First-principles data

[GGA-PBEsol] tetragonal BaAgPSe4 [I-4, no. 82] (remark: doubtful: it relaxed to a cell whose proportions differ from the given one's by over 8%): computed band gap = 1.35 eV
[optB88-vdW] PoBiBr [P3m1], +2% uniaxial strain along [11-20]: computed band gap = 0.63 eV
[HSE] trigonal RaMnTeO6 [P312, no. 149], under 4 GPa pressure: computed band gap = 3.77 eV
[r²SCAN] monoclinic Zn2Sn2SiO8 [C2/m, no. 12]: computed band gap = 2.20 eV
[HSE06+D3(BJ)] triclinic C5H4N2O3Se2 [P-1, no. 2]: computed band gap = 3.08 eV
[GGA-PBEsol] TiAg [Pm-3m], on the lattice of TiRu: computed band gap = 0.00 eV
[HSE] hexagonal Zr6GaP2 [P-62m, no. 189], biaxially strained by +3% in the (0001) plane: computed band gap = 0.00 eV
[rev-vdW-DF2+U] tetragonal Gd3Si2 [P4/mbm, no. 127]: computed band gap = 0.00 eV